DFT results

- TaTiCo₄Mo₂ (space group P-4m2, #115): PET-OMat-S (machine-learned potential) lowest optical phonon frequency at Γ (imaginary shown as negative) 66.87 1/cm
- Ga₅Al₂P₃Sb₄ (space group R3m, #160): MACE-MPA-0 (machine-learned potential) atomic volume 25.7 A^3/atom
- Au₃NbSe₃Te (space group R3m, #160): r2SCAN meta-GGA theoretical E_gap 0.85 eV
- YTiAu₆ (space group P1, #1), P1 ordered phase, 67% dissimilar pairs: SG4 (remark: doubtful: it includes the strain energy of another functional's geometry) E_form -0.51 eV atom⁻¹